## neutral Ag atom interacting with a neutral La atom in vacuum, lowest electronic state found, unrestricted calculation
scalar-relativistic r2SCAN results
remark: spin-contaminated, so the true ground state's may differ
N_α − N_β at R = 0.6 Å: 2

## an isolated pair of neutral Sr and Y atoms, lowest electronic state found, spin-unrestricted
scalar-relativistic r2SCAN results
N_α − N_β at R = 2.2 Å: 3
N_α − N_β at R = 2.4 Å: 3

## neutral Fe atom interacting with a neutral Re atom in vacuum, lowest electronic state found, unrestricted calculation
scalar-relativistic r2SCAN results
N_α − N_β at R = 0.7 Å: 3
N_α − N_β at R = 0.8 Å: 3
N_α − N_β at R = 0.9 Å: 3
N_α − N_β at R = 1 Å: 3
N_α − N_β at R = 1.1 Å: 3
N_α − N_β at R = 1.2 Å: 3

## an isolated pair of neutral Cr and Sr atoms, lowest electronic state found, spin-unrestricted
scalar-relativistic Hartree-Fock results
remark: unlike r2SCAN's
N_α − N_β at R = 1.8 Å: 6
N_α − N_β at R = 2 Å: 6
N_α − N_β at R = 2.2 Å: 6